Calculated properties

Calculations on OH⁻ formation from ZrF2(OH)2 by gas-phase DEA with loss of neutral ZrF2(OH) with B2GP-PLYP-D3(BJ)//ωB97X-D3(BJ) (remark: not checked against measurements) yield a thermochemical threshold Eth(0 K) of 3.77 eV.
Calculations on the reaction GeCl3Br(g) + e⁻ → GeCl3(g) + Br⁻(g) with PBE0-D3(BJ)//ωB97X-D3(BJ) (remark: not checked against measurements) yield a thermochemical threshold Eth(0 K) of -0.11 eV.
With ωB97M-V//ωB97X-D3(BJ), we obtain for the gas-phase dissociative ionization e⁻ + Ir(EtCp)(CO)2 → Ir(EtCp)(CO) + CO⁺ + 2 e⁻ (remark: not checked against measurements; a ground state's spin is unsure) a thermochemical threshold Eth(0 K) of 17.02 eV.
With B2GP-PLYP-D3(BJ)//ωB97X-D3(BJ), we obtain for the gas-phase dissociative electron attachment e⁻ + WOCl4(SMe2) → WCl4(SMe2)⁻ + O (remark: not checked against measurements) a thermochemical threshold Eth(0 K) of 4.08 eV.
Calculations on the gas-phase dissociative electron attachment e⁻ + BMe2(SMe) → BMe(SMe)⁻ + CH3 with ωB97M-V//ωB97X-D3(BJ) (remark: not checked against measurements) yield a thermochemical threshold Eth(0 K) of 3.88 eV.
Calculations on the gas-phase dissociative ionization e⁻ + SiH2Cl → SiHCl⁺ + H + 2 e⁻ with B2GP-PLYP-D3(BJ)//ωB97X-D3(BJ) (remark: not checked against measurements) yield a thermochemical threshold Eth(0 K) of 11.52 eV.
With B2GP-PLYP-D3(BJ)//ωB97X-D3(BJ), we obtain for the formation of the As(NH2)⁺/H⁻ ion pair in electron collisions with free AsH(NH2) molecules (remark: not checked against measurements) a thermochemical threshold Eth(0 K) of 9.76 eV.
Calculations on the gas-phase ion-pair formation e⁻ + InMe(NEt2) → InMe⁻ + NEt2⁺ (rearranged) + e⁻ with PBE0-D3(BJ)//ωB97X-D3(BJ) (remark: not checked against measurements) yield a thermochemical threshold Eth(0 K) of 5.95 eV.
Calculations on the gas-phase dissociative electron attachment e⁻ + RuOF → RuF⁻ + O with r²SCAN-D4//ωB97X-D3(BJ) (remark: not checked against measurements; a ground state's spin is unsure) yield a thermochemical threshold Eth(0 K) of 3.91 eV.
Calculations on the dissociative attachment process e + GeH3F → H + GeH2F⁻ in the gas phase with r²SCAN-D4//ωB97X-D3(BJ) (remark: not checked against measurements) yield a thermochemical threshold Eth(0 K) of 1.49 eV.
With r²SCAN-D4//ωB97X-D3(BJ), we obtain for the gas-phase dissociative ionization e⁻ + CoI(CO)2 → CoI(CO) + CO⁺ + 2 e⁻ (remark: not checked against measurements) a thermochemical threshold Eth(0 K) of 15.16 eV.
With CCSD(T)//ωB97X-D3(BJ), we obtain for the gas-phase reaction e + SbCl2Br → SbClBr + Cl⁺ + 2e (remark: not checked against measurements) a thermochemical threshold Eth(0 K) of 16.21 eV.
With r²SCAN-D4//ωB97X-D3(BJ), we obtain for the formation of the C2F3⁺/I⁻ ion pair in electron collisions with free C2F3I molecules (parent molecule: trifluoroiodoethylene) (remark: not checked against measurements; a ground state's spin is unsure) a thermochemical threshold Eth(0 K) of 9.48 eV.
Calculations on the dissociative (e,2e) ionization of gas-phase W(PF3)3 to PF3⁺ and neutral W(PF3)2 with r²SCAN-D4//ωB97X-D3(BJ) (remark: not checked against measurements) yield a thermochemical threshold Eth(0 K) of 14.02 eV.
With PBE0-D3(BJ)//ωB97X-D3(BJ), we obtain for the gas-phase dissociative ionization e⁻ + WCl2(NH2) → WCl2 + NH2⁺ + 2 e⁻ (remark: not checked against measurements; a ground state's spin is unsure) a thermochemical threshold Eth(0 K) of 15.33 eV.
With PBE0-D3(BJ)//ωB97X-D3(BJ), we obtain for the gas-phase dissociative ionization e⁻ + Ir(thd) → Ir + thd⁺ (rearranged) + 2 e⁻ (thd: 2,2,6,6-tetramethyl-3,5-heptanedionato) (remark: not checked against measurements; includes a large, rough spin-orbit shift) a thermochemical threshold Eth(0 K) of 9.35 eV.
Calculations on the gas-phase dissociative electron attachment e⁻ + SiH2(SMe2) → SiH(SMe2)⁻ + H with r²SCAN-D4//ωB97X-D3(BJ) (remark: not checked against measurements) yield a thermochemical threshold Eth(0 K) of 2.59 eV.
With PBE0-D3(BJ)//ωB97X-D3(BJ), we obtain for the dissociative (e,2e) ionization of gas-phase SnF(NH2)2 to NH2⁺ and neutral SnF(NH2) (remark: not checked against measurements) a thermochemical threshold Eth(0 K) of 12.26 eV.
Calculations on the gas-phase dissociative electron attachment e⁻ + NbF5(AsH3) → NbF5⁻ + AsH3 with PBE0-D3(BJ)//ωB97X-D3(BJ) (remark: not checked against measurements) yield a thermochemical threshold Eth(0 K) of -1.43 eV.
With B2GP-PLYP-D3(BJ)//ωB97X-D3(BJ), we obtain for the gas-phase dissociative ionization e⁻ + ZrEtCl2 → ZrCl2⁺ + C2H5 + 2 e⁻ (remark: not checked against measurements) a thermochemical threshold Eth(0 K) of 10.22 eV.
With PBE0-D3(BJ)//ωB97X-D3(BJ), we obtain for the gas-phase ion-pair formation e⁻ + MoMeCl5 → MoCl5⁻ + CH3⁺ + e⁻ (remark: not checked against measurements) a thermochemical threshold Eth(0 K) of 6.29 eV.
With ωB97M-V//ωB97X-D3(BJ), we obtain for NH2⁻ formation from BCl2(NH2) by gas-phase DEA with loss of neutral BCl2 (remark: not checked against measurements) a thermochemical threshold Eth(0 K) of 5.20 eV.
Calculations on the gas-phase EI fragmentation TaH2F3 + e⁻ → [TaH2F2]⁺ + F + 2e⁻ with ωB97M-V//ωB97X-D3(BJ) (remark: not checked against measurements) yield a thermochemical threshold Eth(0 K) of 13.80 eV.
With B2GP-PLYP-D3(BJ)//ωB97X-D3(BJ), we obtain for the gas-phase dissociative electron attachment e⁻ + GeF4(OMe2) → GeF4⁻ + Me2O (remark: not checked against measurements) a thermochemical threshold Eth(0 K) of -0.91 eV.